DFT results

Compound & Symmetry & Method & Result \\
\hline
YAl2Si2 & P-3m1, no. 164 & DFT (PBEsol) & phonon-limited resistivity at 300 K along the best direction 10.06 μΩ cm; ratio of the highest to the lowest resistivity by direction 9.34; phonon-limited resistivity at 77 K by Ziman's formula 1.82 μΩ cm; rise of the phonon-limited resistivity with temperature at 300 K 0.39 % per K; Drude lifetime of the electrons at 300 K 15.6 fs; plasma energy in PBEsol 4.68 eV \\
Zr4InC3 & R-3m, no. 166 & DFT (PBEsol) & phonon-limited resistivity at 300 K along the best direction 16.81 μΩ cm; ratio of the highest to the lowest resistivity by direction 1.86; phonon-limited resistivity at 77 K by Ziman's formula 2.25 μΩ cm; rise of the phonon-limited resistivity with temperature at 300 K 0.43 % per K; Drude lifetime of the electrons at 300 K 24.1 fs; plasma energy in PBEsol 3.19 eV \\
La2PBr2 & P-3m1, no. 164 & DFT (r2SCAN) & phonon-limited resistivity at 300 K along the best direction 33.70 μΩ cm \\
RbC3 & P-3m1, no. 164 & DFT (PBEsol) & phonon-limited resistivity at 300 K along the best direction 8.73 μΩ cm; ratio of the highest to the lowest resistivity by direction 34.13; resistivity at 300 K of a square wire 8 nm wide 17.9 μΩ cm \\
CaCu & P63/mmc, no. 194 & DFT (PBEsol) & phonon-limited resistivity at 300 K along the best direction 9.12 μΩ cm; ratio of the highest to the lowest resistivity by direction 1.16; phonon-limited resistivity at 77 K by Ziman's formula 1.79 μΩ cm; rise of the phonon-limited resistivity with temperature at 300 K 0.35 % per K; Drude lifetime of the electrons at 300 K 25.0 fs; plasma energy in PBEsol 4.53 eV \\
RhPdCuGa & F-43m, no. 216 & DFT (PBEsol) & phonon-limited resistivity at 300 K along the best direction 3.53 μΩ cm; ratio of the highest to the lowest resistivity by direction 1.00; phonon-limited resistivity at 77 K by Ziman's formula 0.56 μΩ cm; rise of the phonon-limited resistivity with temperature at 300 K 0.36 % per K; Drude lifetime of the electrons at 300 K 51.8 fs; plasma energy in PBEsol 5.17 eV \\
ZrSiTe & P4/nmm, no. 129 & DFT (PBEsol) & phonon-limited resistivity at 300 K along the best direction 16.42 μΩ cm; ratio of the highest to the lowest resistivity by direction 4.31; phonon-limited resistivity at 77 K by Ziman's formula 2.63 μΩ cm; rise of the phonon-limited resistivity with temperature at 300 K 0.388 % per K; Drude lifetime of the electrons at 300 K 49.1 fs; plasma energy in PBEsol 2.12 eV \\
InBi & P4/nmm, no. 129 & DFT (PBEsol) & phonon-limited resistivity at 300 K along the best direction 22.53 μΩ cm; ratio of the highest to the lowest resistivity by direction 1.78; resistivity at 300 K of a square wire 8 nm wide 38.2 μΩ cm \\
LiLaSnSi & Cmcm, no. 63 & DFT (PBEsol) & phonon-limited resistivity at 300 K along the best direction 16.13 μΩ cm; ratio of the highest to the lowest resistivity by direction 5.87; phonon-limited resistivity at 77 K by Ziman's formula 4.02 μΩ cm; rise of the phonon-limited resistivity with temperature at 300 K 0.37 % per K; Drude lifetime of the electrons at 300 K 19.2 fs; plasma energy in PBEsol 3.20 eV \\
ThBeGe & P63/mmc, no. 194 & DFT (PBEsol) & phonon-limited resistivity at 300 K along the best direction 10.75 μΩ cm; ratio of the highest to the lowest resistivity by direction 1.34; phonon-limited resistivity at 77 K by Ziman's formula 1.54 μΩ cm; rise of the phonon-limited resistivity with temperature at 300 K 0.393 % per K; Drude lifetime of the electrons at 300 K 44.7 fs; plasma energy in PBEsol 3.05 eV \\
ScBH & R-3m & DFT (r2SCAN) & phonon-limited resistivity at 300 K along the best direction 16.46 μΩ cm; ratio of the highest to the lowest resistivity by direction 1.07; phonon-limited resistivity at 77 K by Ziman's formula in r2SCAN 0.87 μΩ cm; rise of the phonon-limited resistivity with temperature at 300 K in r2SCAN 0.494 % per K; Drude lifetime of the electrons at 300 K in r2SCAN 14.8 fs; plasma energy in r2SCAN 4.39 eV \\
CsRh2P2 & I4/mmm, no. 139 & DFT (PBEsol) & phonon-limited resistivity at 300 K along the best direction 13.34 μΩ cm; ratio of the highest to the lowest resistivity by direction 8.17; phonon-limited resistivity at 77 K by Ziman's formula 2.36 μΩ cm; rise of the phonon-limited resistivity with temperature at 300 K 0.39 % per K; Drude lifetime of the electrons at 300 K 22.1 fs; plasma energy in PBEsol 3.42 eV \\